First-principles data

compound  space group  case  functional  result  experiment
CeGdO3F  Cmme, #67  -  r2SCAN  mass density 7.41 g/cm³; ΔE vs. competing phases 88 meV per atom; atomisation energy per atom 6.72 eV/atom  -
CaLaAsTe  P4/mmm, #123  -  r²SCAN+rVV10  mass density 5.15 g/cm³; ΔE vs. competing phases 78 meV per atom; atomisation energy per atom 4.80 eV/atom  -
Zr4N5  C2/m, #12  -  r2SCAN  mass density 5.63 g/cm³; ΔE vs. competing phases 146 meV per atom; atomisation energy per atom 6.89 eV/atom; DOS at the Fermi level 0.12 per eV per atom  -
Li2Ca2SiTe  P2_1/c, #14  -  r2SCAN  mass density 3.00 g/cm³; atomisation energy per atom 3.28 eV/atom  -
Zr3Te7  Pmmn, #59  -  r²SCAN+rVV10  mass density 6.13 g/cm³; ΔE vs. competing phases 34 meV per atom; atomisation energy per atom 4.48 eV/atom; DOS at the Fermi level 0.04 per eV per atom  -
PbCdZn4BeIn8Se20  P1, #1  -  r²SCAN+rVV10  mass density 5.52 g/cm³; ΔE vs. competing phases 42 meV per atom; atomisation energy per atom 3.26 eV/atom  -
MgSc8SiS10  P-1  -  LDA  mass density 3.29 g/cm³; ΔE vs. competing phases 69 meV per atom; DOS at the Fermi level 0.23 per eV per atom  -
Ba2Nb7O8Se2  I4/mmm, #139  -  r2SCAN  mass density 6.71 g/cm³; ΔE vs. competing phases 16 meV per atom; atomisation energy per atom 6.40 eV/atom; DOS at the Fermi level 0.16 per eV per atom  -
Hf19C16As4  P-3m1, #164  -  r²SCAN+rVV10  mass density 12.15 g/cm³; ΔE vs. competing phases 39 meV per atom; atomisation energy per atom 7.81 eV/atom; DOS at the Fermi level 0.20 per eV per atom  -
ScPd4P2  P4_2/mnm, #136  -  r2SCAN  mass density 8.17 g/cm³; ΔE vs. competing phases 85 meV per atom; atomisation energy per atom 4.66 eV/atom; DOS at the Fermi level 0.28 per eV per atom  -
Hg2CdZnS4  P2221  -  r2SCAN  mass density 6.10 g/cm³; ΔE vs. competing phases 25 meV per atom; atomisation energy per atom 2.45 eV/atom  -
VW3C4  P6_3/mmc, #194  -  PBEsol  mass density 13.47 g/cm³; ΔE vs. competing phases 96 meV per atom; DOS at the Fermi level 0.38 per eV per atom  -
Ba4VN4  P-1, #2  -  r2SCAN  mass density 5.30 g/cm³; ΔE vs. competing phases 26 meV per atom; atomisation energy per atom 4.58 eV/atom  -
TaReSi4  P6_422, #181  -  r2SCAN  mass density 9.81 g/cm³; ΔE vs. competing phases 87 meV per atom; atomisation energy per atom 6.03 eV/atom  -
MgGeTeO6  P4_2nm, #102  -  r²SCAN+rVV10  mass density 5.79 g/cm³; ΔE vs. competing phases 2 meV per atom; atomisation energy per atom 4.69 eV/atom  -
A15 Mo3Ga  Pm-3n, #223  -  r2SCAN  mass density 9.85 g/cm³; ΔE vs. competing phases -120 meV per atom; atomisation energy per atom 5.11 eV/atom; DOS at the Fermi level 0.44 per eV per atom  -
molybdenite (molybdenum disulphide)  P6_3/mmc, #194  -  r²SCAN+rVV10  mass density 4.86 g/cm³; ΔE vs. competing phases 5 meV per atom; atomisation energy per atom 5.02 eV/atom  density 5.06 g/cm³ (molybdenite), cohesive energy 5.18 eV per atom
Li2CuP  P6_3/mmc, #194  -  rev-vdW-DF2  mass density 3.35 g/cm³; ΔE vs. competing phases -53 meV per atom; DOS at the Fermi level 0.09 per eV per atom  -
La4Ni3  I-43d  -  PBEsol  mass density 7.36 g/cm³; ΔE vs. competing phases 44 meV per atom; DOS at the Fermi level 1.14 per eV per atom  -
Ru3Ga  C2/m, #12  -  LDA  mass density 11.74 g/cm³; ΔE vs. competing phases 84 meV per atom; DOS at the Fermi level 0.86 per eV per atom  -
Na3Mo3Sb2As  P2_1/m, #11  no spin  r²SCAN+rVV10  mass density 5.54 g/cm³; atomisation energy per atom 3.65 eV/atom; DOS at the Fermi level 0.209 per eV per atom  -
Ni4Zn3Te  P4/nmm  -  r2SCAN  mass density 8.13 g/cm³; ΔE vs. competing phases 48 meV per atom; atomisation energy per atom 3.38 eV/atom; DOS at the Fermi level 0.46 per eV per atom  -
In2O3  Pbcn  -  r2SCAN  mass density 7.47 g/cm³; ΔE vs. competing phases 39 meV per atom; atomisation energy per atom 4.48 eV/atom  In2O3 (Ia-3): cohesive energy 4.46 eV per atom (heats of formation); In2O3 (bcc, Ia-3): density 7.18 g/cm³
CoRu15Si16  Fm-3m, #225  -  r2SCAN  mass density 8.55 g/cm³; ΔE vs. competing phases 36 meV per atom; atomisation energy per atom 6.05 eV/atom; DOS at the Fermi level 0.21 per eV per atom  -
Ba2RhH2  I4/mmm, #139  -  r²SCAN+rVV10  mass density 5.13 g/cm³; ΔE vs. competing phases 51 meV per atom; atomisation energy per atom 3.46 eV/atom; DOS at the Fermi level 0.36 per eV per atom  -
Nb4CoGa  P4/nbm, #125  -  r2SCAN  mass density 8.46 g/cm³; ΔE vs. competing phases 54 meV per atom; atomisation energy per atom 5.73 eV/atom; DOS at the Fermi level 0.67 per eV per atom  -
AgAl(NH3)F4  P21  -  r²SCAN+rVV10  mass density 3.95 g/cm³; ΔE vs. competing phases 103 meV per atom; atomisation energy per atom 4.22 eV/atom  -
SrLaYScO5Cl  P4/nmm, #129  -  r²SCAN+rVV10  mass density 5.10 g/cm³; ΔE vs. competing phases 81 meV per atom; atomisation energy per atom 6.63 eV/atom  -
Hf5Hg3N3  R3m, #160  -  r2SCAN  mass density 14.46 g/cm³; ΔE vs. competing phases 36 meV per atom; atomisation energy per atom 5.42 eV/atom; DOS at the Fermi level 0.45 per eV per atom  -
potassium peroxide  Cmce, #64  -  r2SCAN  mass density 2.43 g/cm³; atomisation energy per atom 3.03 eV/atom  density 2.4 g/cm³
Y2Zr7N10  P-1, #2  -  r2SCAN  mass density 6.40 g/cm³; ΔE vs. competing phases 38 meV per atom; atomisation energy per atom 6.95 eV/atom; DOS at the Fermi level 0.21 per eV per atom  -
Rh2W3O12  R-3, #148  -  r²SCAN+U  mass density 5.42 g/cm³; ΔE vs. competing phases 85 meV per atom  -